DFT results

Formula; Symmetry; Case; Functional; Calculated band gap [eV]
Li2HfBr6; P-31m; nanosheet, 2-layer-thick film; r²SCAN+rVV10; 3.8
Cu2SbTe3; Cc; (010) surface plane, film thickness 14.7 Å; mBEEF; 0.0
Sr2PtH6; Cmce; (110) surface plane, film thickness 7.7 Å; N12-SX; 3.0
ScZrSi; P4/nmm; (100) surface, 16.0 Å film; HSE06; 0.0
InGa3N2As2; Cm; -; HSE03; 0.0
Co2NiTe6; P-31m; nanosheet, 1 ML; HISS+SOC; 0.0
Cs2AuMnBr6; I4/mmm; (100) surface plane, film thickness 11.6 Å; HSE06; 1.6
NiPt; -; (001) slab, around 8 angstroms thick, outermost nickel swapped out for ruthenium; HSE06; 0.0